Computed values

compound  space group  theory  remark  result
MoCr₂PtN  P4/mmm  r2SCAN  -  states at Fermi level with spin-orbit coupling 0.60 per eV per atom
BiCu₃O₄  Pm3̄n  r2SCAN+U  -  interband ε2 (3 eV) 4.5; interband ε2 (5 eV) 6.7
YIrPO  P4/nmm  r2SCAN  metallic, and in good metals electrons carry most of the heat  electronic thermal conductivity by Wiedemann Franz at 300 K 16 W/(m K); bulk over shear modulus 2.21; longitudinal sound speed 4.94 km/s; transverse sound speed 2.62 km/s; mean sound speed 2.93 km/s; Debye temperature 350 K; minimum lattice thermal conductivity 0.91 W/(m K)
Mg₁₃Mn  C2/m  r2SCAN  -  largest spin moment within a sphere 3.93 μB
MgVAs₂O₇  P2₁/c  r2SCAN+U  -  effective density of valence states at 300 K 5.5e+20 per cm³; distance to the next valence band of its spin 0.00 eV; distance to the valence top of the other spin 0.59 eV
CaAg₃F₆  Cmmm  r2SCAN  -  mean Bader basin volume (Ag) 20.4 Å³; mean Bader basin volume (Ca) 11.7 Å³; mean Bader basin volume (F) 14.1 Å³
ZrMoP  P6̄2m  r2SCAN  -  mean Bader basin volume (Zr) 13.1 Å³; mean Bader basin volume (Mo) 16.9 Å³; mean Bader basin volume (P) 17.8 Å³
Na₂NiAlF₇ weberite  -  r2SCAN+U  -  mean Bader charge (Na) 0.92 e; mean Bader charge (Ni) 1.51 e; mean Bader charge (Al) 2.64 e; mean Bader charge (F) -0.86 e
Rh₂Ir₃S₈  C2/m  r2SCAN  -  formation energy -0.47 eV/atom
MoFeB2  Amm2  r2SCAN  -  field gradient Vzz (Mo) -3.40 ×10²¹ V/m²; field gradient's asymmetry (Mo) 0.20; quadrupole coupling size (Mo) 1.81 MHz; highest NQR line (Mo) 0.539 MHz; field gradient Vzz (Fe) -1.47 ×10²¹ V/m²; field gradient's asymmetry (Fe) 0.24
(N₂H₆)(AsF₃)F₂  Ama2  r2SCAN+rVV10 shifted to the HSE06 gap  -  onset of direct absorption at 1 per μm 6.87 eV; computed onset above band gap 0.22 eV; onset of direct absorption at 10 per μm 6.99 eV; direct absorption at 589 nm 0.00 per μm; efficiency of an ideal solar cell 0.5 μm thick by direct absorption 0.0 %
Y₄SbTe₇  P4̄m2  r2SCAN+rVV10  -  wavelength (dip in reflectance) 600 nm; reflectance (dip in reflectance) 27 %
Mg₂AsPO₇  Cm  r2SCAN  -  electron density of states mass 0.51 m_e; effective density of conduction states at 300 K 9.2e+18 per cm³; distance to the next conduction band 2.91 eV; hole mass 3.6 m_e; hole density of states mass 4.3 m_e; effective density of valence states at 300 K 2.2e+20 per cm³
Ba₂TiSe₂S₂  I4/mmm  GW (G0W0 from HSE06)  -  computed band gap 0.81 eV
LaAgTeSe  P2₁/c  r2SCAN+rVV10 shifted to the HSE06 gap  -  refractive index at 589 nm (perpendicular to the bc plane) 3.62; refractive index at 589 nm (along b) 3.69; refractive index at 589 nm (along c) 3.86
La₂YbRhO₆  P2₁/c  r2SCAN  -  magnetisation 0.086 T